## YInN₂ [P4/mmm, #123], (001) in-plane biaxial strain of +2%
PBE results
density of states at the Fermi level: 0.039 states/eV per atom
energy relative to the unstrained cell: 9.048 meV/atom
mean in-plane stress, positive in tension: 5.097 GPa